Computed values

Al3Sc (111)/rock salt-structured KBr (001) was studied in r2SCAN+rVV10, where its interfacial distance equals 3.08 Å.
ZrMoO4 in I4_1/amd, no. 141 was studied in r2SCAN + spin-orbit coupling, where its Mo orbital moment for magnetization along the c axis equals -0.067 μ_B, its O orbital moment for magnetization along the c axis equals 0.002 μ_B, its m_L(Mo) with spins along the a direction equals -0.063 μ_B and its m_L(O) with spins along the a direction equals 0.002 μ_B.
Within DD-RSH-CAM, Te vacancy in TlLuTe2 in R-3m (remark: further charges may be stable) is found to have a (2+/+) charge transition level above the VBM of 0.07 eV, a (2+/+) charge transition level below the CBM of 0.92 eV, a (+/0) charge transition level above the VBM of 0.32 eV and a (+/0) charge transition level below the CBM of 0.68 eV.
FeBON in Pmc2_1, no. 26 was studied in DFT-r2SCAN, where its principal EFG component V_zz at the Fe site equals -5.96 ×10²¹ V/m², its Fe quadrupolar asymmetry parameter η_Q equals 0.43, its principal EFG component V_zz at the B site equals -0.93 ×10²¹ V/m², its B quadrupolar asymmetry parameter η_Q equals 0.71, its B quadrupolar coupling magnitude equals 0.910 MHz and its highest pure quadrupole resonance frequency of boron equals 0.491 MHz.
WCrPt6 in P4/mmm, no. 123 was studied in r2SCAN + spin-orbit coupling, where its m_L(Cr) with spins along the a direction equals 0.072 μ_B.
Within DFT-r2SCAN, CuTi2Se4 in C2/m, no. 12 is found to have a Néel temperature T_N of 96 K.
Within r2SCAN with HSE06 band edges, Ta_W in barium tungstate in P2_1/c, no. 14 (site 4e at 0.01 0.16 0.42, in the growth that favours it most) (remark: further charges may be stable) is found to have a formation energy in the 0 charge state with the Fermi level at the valence band maximum of 1.81 eV and a formation energy in the -1 charge state with the Fermi level at the valence band maximum of 3.04 eV.
Sc2FePt in P4/mmm, no. 123 was studied in DFT-r2SCAN, where its principal EFG component V_zz at the Sc site equals 0.10 ×10²¹ V/m², its Sc quadrupolar coupling magnitude equals 0.551 MHz, its highest pure quadrupole resonance frequency of scandium equals 0.118 MHz and its principal EFG component V_zz at the Fe site equals -4.57 ×10²¹ V/m².
The 197Au Mössbauer resonance in BaAu2In5 in C2/m, no. 12 was studied in DFT-r2SCAN, where its Au Mössbauer ΔE_Q equals 0.67 mm/s, its principal EFG component V_zz at the Au site equals 5.77 ×10²¹ V/m² and its Au quadrupolar asymmetry parameter η_Q equals 0.80.
Ca3Ge2 in P4/mbm was studied in DFT-r2SCAN, where its formation energy from the elements equals -0.66 eV/atom.
Within r2SCAN with HSE06 band edges, Te on Ge's site in Ge(TeO3)2 in P21/c (in the growth that favours it most) (remark: further charges may be stable) is found to have a formation energy in the +2 charge state with the Fermi level at the valence band maximum of -3.62 eV, a formation energy in the +1 charge state with the Fermi level at the valence band maximum of -0.70 eV and a formation energy in the 0 charge state with the Fermi level at the valence band maximum of 1.87 eV.
CaIrZn3 in P4/nmm, no. 129 was studied in DFT-r2SCAN, where its Ir quadrupolar coupling magnitude equals 257 MHz and its highest pure quadrupole resonance frequency of iridium equals 129 MHz.
Holes in BaSr3Si2 in Pmc21 was studied in r2SCAN + spin-orbit coupling (remark: The undoped crystal's own electrons and holes change the coefficient by 10 μV/K or more up to 10¹⁹ per cm³ at 600 K and up to 10²⁰ at 900 K, and the second set's often at heavier doping and lower temperature too. Those values, of which some even have their sign reversed, hang on the gap, and on giving electrons and holes the same relaxation time. r2SCAN usually makes a gap too narrow. HSE06 gives these bands a gap of 0.56 eV), where its largest ratio of power factor to scattering time at 900 K equals 18 ×10¹⁰ W/(m K² s).
Within DFT-r2SCAN, HfPtZn2 in Cmcm, no. 63 is found to have a Hf quadrupolar asymmetry parameter η_Q of 0.64, a principal EFG component V_zz at the Pt site of -10.7 ×10²¹ V/m² and a Pt quadrupolar asymmetry parameter η_Q of 0.61.
Re_Zn in indium gallium zinc oxide in R3m, no. 160 was studied in r2SCAN with HSE06 band edges, where its ZPL energy for electron capture by the +4 charge state equals 1.75 eV, its E_rel (e⁻ capture at q = +4) equals 0.91 eV, its mean phonon energy ħω for electron capture at q = +4 equals 82 meV, its vertical emission energy for radiative electron capture by the +4 state equals 0.84 eV and its emission FWHM at 300 K for electron capture in charge state +4 equals 0.67 eV.
Within DFT-r2SCAN, LaIrAs2 in Cmcm, no. 63 is found to have an Ir quadrupolar coupling magnitude of 225 MHz and a highest pure quadrupole resonance frequency of iridium of 121 MHz.